Crystal, Symmetry, Functional, Formation enthalpy [eV/atom]
NbHf2Ag2PO10, "C2, monoclinic", r²SCAN, -2.58
LaCu4Zn2, I4/mmm, LDA, -0.19
ZrReSn2S8, C2/m, PBEsol, -0.65
AuHf2B2, "Cmmm, orthorhombic", r²SCAN, -0.80